Simulation summary

Crystal & Symmetry & Method & Hole polaron binding energy (Fröhlich model) [meV] & Large-polaron binding energy for electrons [meV] \\
\hline
Y3CuGeSe7 & P63 & DFT-r2SCAN & 32 & 24 \\
Zn4Te3Se & P-43m, #215 & DFT-r2SCAN & 15 & 7 \\
Ti3HfO8 & P-1, #2 & DFT-r2SCAN & 230 & 469 \\
Ti3O3N2 & Cmcm & DFT-r2SCAN & 113 & 138 \\
ScAl7N8 & Cm & DFT-r2SCAN & 242 & 75 \\
IrAsP & P21/c, #14 & DFT-r2SCAN & 7 & 12 \\
Na3In(PO4)2 & C2/m & DFT-r2SCAN & 357 & 173 \\
α-quartz silica & - & DFT-r2SCAN & 586 & 169 \\